crystal, symmetry, system, method, remark, result, experiment
MgHfAg2, Fm-3m, -, PET-OMAD-S (machine-learned potential), -, shear modulus (Hill average) 35.63 GPa; Young's modulus (Hill average) 95.53 GPa; elastic constant C11 125.2 GPa; elastic constant C12 87.28 GPa; elastic constant C44 54.29 GPa; Poisson's ratio (Hill average) 0.341, -
HfPt2Ag, P4/mmm, -, PET-OMat-S (machine-learned potential), -, shear modulus (Hill average) 59.74 GPa; Young's modulus (Hill average) 160.7 GPa; elastic constant C11 224.0 GPa; elastic constant C12 187.6 GPa; elastic constant C13 103.5 GPa; elastic constant C33 322.2 GPa, -
MgNbCo2, P4/mmm, -, PET-OMat-S (machine-learned potential), -, shear modulus (Hill average) 52.25 GPa; Young's modulus (Hill average) 135.1 GPa; elastic constant C11 182.1 GPa; elastic constant C12 100.1 GPa; elastic constant C13 80.60 GPa; elastic constant C33 121.5 GPa, -
Mg2Hg4STe5, P3m1, -, PET-OMAD-S (machine-learned potential), -, shear modulus (Hill average) 10.92 GPa; Young's modulus (Hill average) 30.02 GPa; elastic constant C11 58.01 GPa; elastic constant C12 32.88 GPa; elastic constant C13 27.77 GPa; elastic constant C33 67.27 GPa, -
strontium metatantalate (SrTa2O6), P-31m, -, GGA-PBEsol, -, shear modulus (Hill average) 45.50 GPa; Young's modulus (Hill average) 118.9 GPa; elastic constant C11 243.3 GPa; elastic constant C12 126.8 GPa; elastic constant C13 55.46 GPa, -
Na2Mg2Si2O7, P-31m, -, GGA-PBEsol, -, shear modulus (Hill average) 65.48 GPa; Young's modulus (Hill average) 165.6 GPa; elastic constant C11 222.7 GPa; elastic constant C12 68.21 GPa; elastic constant C13 47.41 GPa, -
Al4ZrTiO10, Amm2, -, MACE-MPA-0 (machine-learned potential), -, shear modulus (Hill average) 72.31 GPa; Young's modulus (Hill average) 189.0 GPa; Poisson's ratio (Hill average) 0.307; longitudinal speed of sound in a polycrystal 8.233 km/s; transverse speed of sound in a polycrystal 4.345 km/s; elastic Debye temperature 649.7 K, -
AuAg4In, P3m1, -, PET-OMAD-S (machine-learned potential), -, shear modulus (Hill average) 27.76 GPa; Young's modulus (Hill average) 76.59 GPa; elastic constant C11 139.2 GPa; elastic constant C12 100.4 GPa; elastic constant C13 79.45 GPa; elastic constant C33 154.9 GPa, -
RaPbSeO6, P312, -, GGA-PBEsol, -, shear modulus (Hill average) 32.77 GPa; Young's modulus (Hill average) 87.12 GPa; elastic constant C11 165.4 GPa; elastic constant C12 93.40 GPa; elastic constant C13 47.29 GPa, -
Rb2LaYO4, P2/m, -, SevenNet-0 (machine-learned potential), -, shear modulus (Hill average) 34.34 GPa; Young's modulus (Hill average) 88.45 GPa; highest zone-centre vibration of the computed cell 455.4 cm⁻¹; Poisson's ratio (Hill average) 0.288; longitudinal speed of sound in a polycrystal 4.755 km/s; transverse speed of sound in a polycrystal 2.595 km/s, -
Mg2Cu2Al, Immm, -, MACE-MPA-0 (machine-learned potential), -, shear modulus (Hill average) 33.36 GPa; Young's modulus (Hill average) 86.24 GPa; Poisson's ratio (Hill average) 0.292; longitudinal speed of sound in a polycrystal 5.329 km/s; transverse speed of sound in a polycrystal 2.886 km/s; elastic Debye temperature 374.4 K, -
LaRuRh, Imma, -, PET-OMat-S (machine-learned potential), -, shear modulus (Hill average) 42.53 GPa; Young's modulus (Hill average) 115.3 GPa; Poisson's ratio (Hill average) 0.355; longitudinal speed of sound in a polycrystal 4.366 km/s; transverse speed of sound in a polycrystal 2.069 km/s; elastic Debye temperature 259.3 K, -
MnPtS4, P-1, -, rVV10, -, shear modulus (Hill average) 26.15 GPa; Young's modulus (Hill average) 65.47 GPa; highest zone-centre vibration of the computed cell 329.5 cm⁻¹; largest spin moment on one atom 2.791 μB; Poisson's ratio (Hill average) 0.252, -
NaLiMgTe2, P3m1, -, PET-OMat-S (machine-learned potential), -, shear modulus (Hill average) 10.88 GPa; Young's modulus (Hill average) 28.12 GPa; elastic constant C11 46.88 GPa; elastic constant C12 19.81 GPa; elastic constant C13 11.59 GPa; elastic constant C33 30.87 GPa, -
cubic strontium fluoride, Fm-3m, initial structure: Pnma, PET-OMAD-S (machine-learned potential), -, shear modulus (Hill average) 35.64 GPa; Young's modulus (Hill average) 92.16 GPa; Poisson's ratio (Hill average) 0.293; longitudinal speed of sound in a polycrystal 5.276 km/s; transverse speed of sound in a polycrystal 2.855 km/s; elastic Debye temperature 377.2 K, "shear modulus = 35 GPa, Young's modulus = 89 GPa, Poisson's ratio = 0.29 (cubic, polycrystal, 293 K), longitudinal speed of sound = 5.249 km/s (fluorite, 298 K, Hill average of single-crystal constants, ultrasonic pulse), transverse speed of sound = 2.857 km/s (fluorite, 298 K, Hill average of single-crystal constants, ultrasonic pulse), Debye temperature = 380 K"
NaLuTe2, R-3m, -, PET-OMat-S (machine-learned potential), -, shear modulus (Hill average) 17.77 GPa; Young's modulus (Hill average) 44.56 GPa; elastic constant C11 64.34 GPa; elastic constant C12 18.16 GPa; elastic constant C13 17.62 GPa; elastic constant C33 41.87 GPa, -
NbPd4, I4/m, -, PET-OMat-S (machine-learned potential), -, shear modulus (Hill average) 63.70 GPa; Young's modulus (Hill average) 171.5 GPa; elastic constant C11 252.6 GPa; elastic constant C12 132.8 GPa; elastic constant C13 166.2 GPa; elastic constant C33 236.6 GPa, -
K2GaYO4, P2/m, -, MACE-MPA-0 (machine-learned potential), -, shear modulus (Hill average) 35.81 GPa; Young's modulus (Hill average) 93.98 GPa; Poisson's ratio (Hill average) 0.312; longitudinal speed of sound in a polycrystal 5.553 km/s; transverse speed of sound in a polycrystal 2.902 km/s; elastic Debye temperature 394.7 K, -
TaRuAl, P-62m, -, SevenNet-0 (machine-learned potential), -, shear modulus (Hill average) 33.95 GPa; Young's modulus (Hill average) 95.98 GPa; elastic constant C11 239.5 GPa; elastic constant C12 181.8 GPa; elastic constant C13 153.8 GPa; elastic constant C33 218.4 GPa, -
Ta2PtAl3, P3m1, -, SevenNet-0 (machine-learned potential), doubtful: it relaxed to a cell whose proportions differ from the given one's by over 8%, shear modulus (Hill average) 9.17 GPa; Young's modulus (Hill average) 26.93 GPa; elastic constant C11 139.1 GPa; elastic constant C12 134.8 GPa; elastic constant C13 131.8 GPa; elastic constant C33 239.2 GPa, -
ZrPd2Au, I4/mmm, -, EAM (force field), -, shear modulus (Hill average) 24.47 GPa; Young's modulus (Hill average) 69.74 GPa; elastic constant C11 165.4 GPa; elastic constant C12 149.6 GPa; elastic constant C13 149.6 GPa; elastic constant C33 171.2 GPa, -
SrCa2Al, P4/mmm, -, PET-OMat-S (machine-learned potential), -, shear modulus (Hill average) 13.34 GPa; Young's modulus (Hill average) 32.93 GPa; elastic constant C11 38.10 GPa; elastic constant C12 8.37 GPa; elastic constant C13 15.87 GPa; elastic constant C33 29.76 GPa, -
LaRh2SiAs, I4mm, -, PET-OMAD-S (machine-learned potential), -, shear modulus (Hill average) 70.15 GPa; Young's modulus (Hill average) 179.1 GPa; elastic constant C11 215.4 GPa; elastic constant C12 102.8 GPa; elastic constant C13 93.88 GPa; elastic constant C33 194.5 GPa, -
CdHgZn2Te4, P3m1, -, GGA-PBEsol, -, shear modulus (Hill average) 17.23 GPa; Young's modulus (Hill average) 45.79 GPa; elastic constant C11 67.05 GPa; elastic constant C12 33.94 GPa; elastic constant C13 28.46 GPa, -